According to MACE-MPA-0 (machine-learned potential), SrSO3 (space group P21/m) has a formation energy from the elements of -2.33 eV per atom. As measured, SrSO3 (phase not stated) has a formation enthalpy of -1177 kJ/mol (298 K).
According to PET-MAD-S 1.6+D3(BJ) (machine-learned potential), a 2D sheet of BiSbS3 (180°-twisted bilayer, S-on-Bi stacking) has an adhesion energy between the two layers of 0.336 J/m2.
According to PBEsol, LuSbPNF2 (space group Pmm2) (1 + 1 superlattice) (remark: doubtful) has a DOS within ~0.4 eV of E_F of 0.224 states/eV per atom.
According to PET-OMat-S (machine-learned potential), Pd2GeSi (space group Pmc21) has a formation energy from the elements of -0.47 eV per atom.
At the Stillinger-Weber (force field) level, Cd3STeSe (space group Pmm2) (2 + 2 superlattice) shows a mean atomic volume of 28.6 Å^3/atom.
At the r²SCAN level, Al2SbAs (space group P-4m2) (1/1 SL) shows a bulk modulus B_0 of 64 GPa.
At the LDA level, InGaAl2AsP2Sb (space group Pm) (2/2 SL) (remark: doubtful: the gap is so narrow that the bands may be inverted) shows an average electron effective mass of 0.13 m0.
At the PBE level, TaNbCN (space group Pma2) (2/2 SL) shows a mean nearest-neighbour (NN) distance of carbon for a coordination number of 6 of 2.220 Å.
At the LDA level, MnSSe (space group P2/m) shows a magnetic moment of 0.87 μB/atom.
At the r²SCAN level, PdGe (space group P63/mmc) shows a formation energy from the elements of -0.33 eV per atom.
At the PBEsol0 level, Ge shows a theoretical energy gap of 0.85 eV.
At the LAK level, MoWO6 (space group R-3m) (2/2 SL) (remark: doubtful) shows an average electron effective mass of 0.27 m0.
At the r²SCAN level, NbWCN (space group Pmm2) shows a mean atomic volume of 10.7 Å^3/atom.
At the PBEsol level, Al3Ga3P4As2 (space group Cm) (1 + 1 superlattice) shows a formation energy from the elements of -0.44 eV per atom.
According to LDA, a 2D sheet of TaSTe has a DOS within ~0.2 eV of E_F of 0.713 states/eV per atom.
At the PBE+D3(BJ) level, a sheet of GaTe (two layers, turned 180°, Te over Ga) shows a lattice parameter a of 4.073 Å, a mean NN distance of 2.564 Å, a z_max − z_min of the atomic positions of 13.38 Å and a vertical separation of the two layer centers of 8.364 Å.
According to PBEsol, PtAg2Au2 (space group P2/m) (1/1 SL) has a mean nearest-neighbour (NN) distance of gold for a coordination number of 12 of 2.849 Å and a mean nearest-neighbour (NN) distance of silver for a coordination number of 12 of 2.850 Å.
At the optB88-vdW level, a 2D sheet of ZrSSe (two monolayers stacked with a 180° twist, sulfur above sulfur) (remark: doubtful) shows an ionisation energy of 6.03 eV.
At the PET-OMAD-S (machine-learned potential) level, Cd2ZnHgS2Se2 (space group R3m) (1/1 SL) shows a formation energy from the elements of -0.52 eV per atom.
According to LDA, CrS2 (space group I-42d) (remark: doubtful: the average over energy may be far from the value at the Fermi level itself, and can even change the other way) has a DOS within ~0.4 eV of E_F of 0.557 states/eV per atom and a DOS spin polarization near E_F of 44.26 %.
At the GW (G0W0@PBE) level, ScInGa2O6 (space group P-3m1) (1/1 SL) shows a theoretical energy gap of 3.89 eV.
At the HSE06@PBE level, a 2D sheet of SiSSe (bilayer, parallel stacking, Se over Se) shows a theoretical minimum direct band gap of 1.994 eV.
According to PBEsol, YNiIr (space group Imma) (1/1 SL) has a DOS within ~0.4 eV of E_F of 0.823 states/eV per atom.
At the PBE level, Ga2PSb (space group P-4m2) shows a formation energy from the elements of -0.22 eV per atom.